DFT (PBE) run on HfCoSi (F-43m, #216), (110)-oriented surface, 8.2 Å film finished: surface energy = 1.7 J/m²